Simulation summary

| formula | space group | method | result |
|---|---|---|---|
| monoclinic Ca5Mg6 | C2/m | DFT-r2SCAN | ε_2 at 0.5 eV excluding the intraband (Drude) term 92; ε_2 at 0.75 eV excluding the intraband (Drude) term 52; ε_2 at 1 eV excluding the intraband (Drude) term 30; ε_2 at 1.25 eV excluding the intraband (Drude) term 20; ε_2 at 1.5 eV excluding the intraband (Drude) term 14; ε_2 at 2 eV excluding the intraband (Drude) term 7.5 |
| tetragonal Cs2SrP4O12 | I-4 | DFT-r2SCAN | avg. Bader charge (Cs) 0.91 e; avg. Bader charge (Sr) 1.75 e; avg. Bader charge (P) 3.85 e; avg. Bader charge (O) -1.58 e |
| orthorhombic AgGa4S7 | Pmn2_1 | r²SCAN+rVV10 | opposite-spin valence band edge below the VBM 0.11 eV; energy of the other spin channel's band edge above the conduction band minimum 2.65 eV |
| orthorhombic Y3BO6 | Cmc2_1 | r²SCAN shifted to the HSE06 gap | RI at 589 nm (along a) 1.92; index of refraction along b at a wavelength of 589 nm 1.89; refractive index at 589 nm for light polarized along c 1.91 |